| formula | space group | method | remark | net magnetic moment μ [μB/atom] |
|---|---|---|---|---|
| Be(H2PO2)2 | I-42d | r2SCAN+rVV10 | - | 0.00 |
| BiNaSe2 | R-3m, rhombohedral | DFT-PBE | - | 0.00 |
| Ac3La2Te3 | P63/mcm, hexagonal | r2SCAN+rVV10 | - | 0.00 |
| FeCuBaSe3 | C2/m, monoclinic | DFT-r2SCAN | - | 0.00 |
| Hf2TeS3 | P-3m1, trigonal | rev-vdW-DF2 | - | 0.00 |
| Co4Cr2GeTe | P4/mmm, tetragonal | DFT-PBE | - | 1.25 |
| GaTb3O6 | Cmc21, orthorhombic | DFT-r2SCAN | 4f moments left out | 0.00 |
| ReNa2O4Cl | P-4, tetragonal | DFT-r2SCAN | - | 0.00 |
| CsCl-type MgTb | - | DFT-PBE | 4f moments left out | 0.00 |
| PtPd2Li2S4 | C2/m, monoclinic | r2SCAN+rVV10 | - | 0.00 |
| Al2FeBO6 | Pmn21, orthorhombic | r2SCAN+U | - | 0.00 |
| Ir3OsY2B4 | C2, monoclinic | DFT-r2SCAN | - | 0.00 |
| PdCs2Br6 | Fm-3m, cubic | DFT-PBE | - | 0.00 |
| FeF3 | C2221, orthorhombic | r2SCAN+U | - | 0.00 |
| ScPaF8 | P-42c | r2SCAN+rVV10 | - | 0.00 |
| PdK2I2Br4 | Imm2, orthorhombic | r2SCAN+rVV10 | - | 0.00 |
| Hf3Ni3SbAs3 | R3c | DFT-r2SCAN | - | 0.00 |
| RhNa3H4 | I4/mmm, tetragonal | DFT-r2SCAN | - | 0.00 |
| ZnPtC2N2 | Cmcm, orthorhombic | DFT-PBEsol | - | 0.00 |
| Ga3CoSm2 | Pmm2, orthorhombic | DFT-r2SCAN | 4f moments left out | 0.00 |
| Y4Ba3O9 | R3, rhombohedral | DFT-PBE | - | 0.00 |
| HfRhK2O6 | Fm-3m, cubic | DFT-r2SCAN | - | 0.00 |
| Ge2SeS3 | I-42d, tetragonal | HSEsol | - | 0.00 |
| VPa4SeS4 | R3m, rhombohedral | DFT-r2SCAN | the magnetic order is undecided | 0.11 |
| AgP2 | P21/c, monoclinic | r2SCANh | - | 0.00 |
| YCa3BN4 | C2/m, monoclinic | DFT-r2SCAN | - | 0.00 |
| rock-salt MgSe | Fm-3m | r2SCAN+rVV10 | - | 0.00 |
| Fe5Li9O14 | P-1, triclinic | r2SCAN+U | - | 0.00 |
| Be5Fe7Si7 | I4mm, tetragonal | DFT-r2SCAN | - | 0.01 |
| LaCrO3 | Pm-3m | r2SCAN+U | - | 0.00 |
| BeLi6Si2 | R-3m, rhombohedral | DFT-PBE | - | 0.00 |
| CuPtLa | P63/mmc, hexagonal | DFT-PBEsol | - | 0.00 |